Calculated properties

DFT-r2SCAN run on K3NaO in Pm-3m finished: B0 = 13 GPa